compound & case & theory & remark & result \\
\hline
α-quartz SiO2(10-10) with 7.6 × 10¹⁴ vicinal silanols cm⁻² & etch step (*O)2SiF2 + HF(g) → (*O)SiF3 + *OH (HF breaking the Si-O back bond, with a neighbouring group of the surface as the proton's relay; once the site has reacted with 1 HF), 1.31 nm² slab model & HSE06-D3(BJ)//r2SCAN+rVV10 & not checked against measurements & pre-reaction adsorption energy (negative = favorable) -0.70 eV; reaction energy from separated reactants to product -0.37 eV; product energy relative to the separated reactants at the best site found -0.48 eV \\
otherwise hydrogen-terminated Si(110) surface & reaction PH3(g) → PH2* + H* (dissociative adsorption) at two top atoms that face each other across a trough (bare Si and bare Si), lateral cell area of 1.25 nm² & rev-vdW-DF2//r2SCAN+rVV10 & not checked against measurements & adsorption energy prior to reaction, negative for binding -1.04 eV; reaction energy relative to the separated reactants -2.48 eV \\
Ge(100)-(2×1), with one Br on each dimer atom & etch step (*Ge)2(*GeBr)GeBr + Cl(g) → (*Ge)2GeBrCl + *GeBr• (Cl• breaking the Ge-Ge dimer bond), 1.28 nm² cell & rev-vdW-DF2//r2SCAN+rVV10 & not checked against measurements; without the halogen atom's spin-orbit coupling & pre-reaction adsorption energy, negative for a bound state -0.61 eV; reaction energy from the separated reactants to the product -1.38 eV; lowest reaction energy found among the sites, separated reactants to product -1.50 eV \\
β-Si3N4(0001) with NH2 and NH coverages of 6.0 and 6.0 nm⁻² & etch step (*N)2(*NH)SiBr + H2O(g) → (*N)2(*NH)Si(OH) + HBr(g) (H2O replacing Br), 1.50 nm² slab model & HSE06-D3(BJ)//r2SCAN+rVV10 with a CCSD(T) cluster correction & not checked against measurements & pre-reaction adsorption energy (negative = favorable) -0.47 eV; ΔE_rxn with reactants and products at infinite separation 0.08 eV; reaction energy from separated reactants to adsorbed products -0.32 eV \\
hydroxylated rutile SnO2(110), with 4.7 terminal OH and 4.7 bridging OH per nm² & reaction O-H* + SnH4 → O-SnH3* + H2 (first ligand exchange), 1.29 nm² cell & RPBE//r2SCAN+rVV10 & not checked against measurements; sensitive to the slab's thickness & adsorption energy prior to reaction, negative for binding 0.19 eV; energy of the separated products relative to the separated reactants 0.21 eV; reaction energy from separated reactants to separated products, best site found 0.21 eV; reaction energy from separated reactants to adsorbed products, before desorption 0.23 eV; energy required to desorb the gaseous product -0.02 eV \\
non-crystalline HfO2 with 6.7 F atoms per square nanometre & etch step *HfF4 + HCl(g) → *HfF4-Cl + H (on 1 O), where Cl is shared with Hf (HCl splitting its H-Cl bond), Hf site with initial d(Hf–O) = 1.96, 2.03, 2.03 Å and d(Hf–F) = 2.16, 2.18, 2.25, 2.43 Å, 1.19 nm² supercell & HSE06-D3(BJ)//r2SCAN+rVV10 & not checked against measurements; one patch of a glass that a learned potential made; one site of one small amorphous model; the surface is metastable, as it has a lower form & pre-reaction adsorption energy, negative for a bound state -0.70 eV \\
hydroxylated bixbyite In2O3(111) with 3.4 bridging OH/nm² & reaction O-InMe2* + O3 → O-InMe(CH2-OOOH)* (oxidant's insertion; following O-H* + InMe3 → O-InMe2* + CH4; the grafted In is bonded to one O and one OH of the surface), lateral cell area of 1.78 nm² & RPBE//r2SCAN+rVV10 & not checked against measurements & adsorption energy prior to reaction, negative for binding 0.31 eV; reaction energy relative to the separated reactants -1.41 eV; energy of the product at the best site found, relative to the separated reactants -1.14 eV \\
clean (010)-oriented α-MoO3 slab & ligand transfer O* + SOF2 → O-SOF* + F*, which hands F to a top Mo atom (originally bonded to 6 O), A = 1.29 nm² per surface cell & HSE06-D3(BJ)//r2SCAN+rVV10 & not checked against measurements; the slab may be too thin & pre-reaction adsorption energy, negative for a bound state -0.20 eV; reaction energy from the separated reactants to the product 0.60 eV \\
fluorinated α-Al2O3(0001) with 15.3×10¹⁴ F/cm² & ligand transfer F* + SiCl4 → Cl* + SiFCl3, which hands Cl to a top Al atom (originally bonded to 3 O and 3 F; already with 2 Cl in place of as many F), A = 1.37 nm² per surface cell & HSE06-D3(BJ)//r2SCAN+rVV10 & not checked against measurements & pre-reaction adsorption energy, negative for a bound state -0.48 eV \\
H/Ge(001)-(2×1) & reaction BH3(g) + H* → BH2* + H2(g) (exchange with a surface group; the two bonds swap partners) at a surface Sn atom next to Ge, lateral cell area of 2.56 nm² & r2SCAN+rVV10 & not checked against measurements & adsorption energy prior to reaction, negative for binding -1.03 eV; energy of the separated products relative to the separated reactants -0.01 eV; reaction energy from separated reactants to adsorbed products, before desorption -0.02 eV; energy required to desorb the gaseous product 0.01 eV \\
clean (111)A surface of InP with 2×2 reconstruction & reaction Sb(CH3)3(g) → Sb(CH3)2* + CH3* (dissociative adsorption; Sb(CH3)2 goes to the P atom and CH3 to the In atom) at two bonded surface atoms (bare In and bare P), lateral cell area of 1.80 nm² & RPBE//r2SCAN+rVV10 & not checked against measurements & adsorption energy prior to reaction, negative for binding -0.05 eV; reaction energy relative to the separated reactants 0.88 eV; energy of the product at the best site found, relative to the separated reactants 0.29 eV \\
tetragonal SrTiO3(001) (clean, TiO2-terminated) & etch step PF3(g) → F (on 1 Ti) + PF2 (on 1 O and 1 Ti) (PF3 breaking its P-F bond), A = 1.21 nm² per surface cell & rev-vdW-DF2//r2SCAN+rVV10 & not checked against measurements & pre-reaction adsorption energy, negative for a bound state -0.48 eV; reaction energy from the separated reactants to the product -1.87 eV \\
InAs(110) surface without adsorbates & reaction PH3(g) → PH2* + H* (dissociative adsorption; PH2 goes to the In atom and H to the As atom) at two bonded surface atoms (bare In and bare As), lateral cell area of 1.57 nm² & HSE06-D3(BJ)//r2SCAN+rVV10 & not checked against measurements & adsorption energy prior to reaction, negative for binding -0.82 eV; reaction energy relative to the separated reactants -0.61 eV \\
(2×1) oxygen-covered W(110) surface at half-monolayer coverage in threefold sites & reaction Ti(NMe2)4 → Ti(NMe2)3* + NMe2* (dissociative adsorption), lateral cell area of 1.13 nm² & r2SCAN+rVV10 & not checked against measurements & adsorption energy prior to reaction, negative for binding -1.98 eV; reaction energy relative to the separated reactants -2.61 eV; energy of the product at the best site found, relative to the separated reactants -3.30 eV \\
hydroxyl-covered β-Ga2O3(010) surface bearing 5.8 terminal and 5.8 bridging OH groups nm⁻² & reaction O-H* + Sn(iPr)(NMe2)3 → O-Sn(iPr)(NMe2)2* + HNMe2 (first ligand exchange), lateral cell area of 1.37 nm² & RPBE//r2SCAN+rVV10 & not checked against measurements & adsorption energy prior to reaction, negative for binding 0.64 eV; energy of the separated products relative to the separated reactants -0.16 eV; reaction energy from separated reactants to separated products, best site found 0.85 eV; reaction energy from separated reactants to adsorbed products, before desorption 0.70 eV; energy required to desorb the gaseous product -0.87 eV \\
bare TiN film surface, (100) orientation & reaction AlMe2Cl → AlMeCl* + Me* (dissociative adsorption), lateral cell area of 1.16 nm² & RPBE//r2SCAN+rVV10 & not checked against measurements; its electronic state is in doubt & adsorption energy prior to reaction, negative for binding -0.80 eV; reaction energy relative to the separated reactants 0.98 eV; energy of the product at the best site found, relative to the separated reactants 0.43 eV \\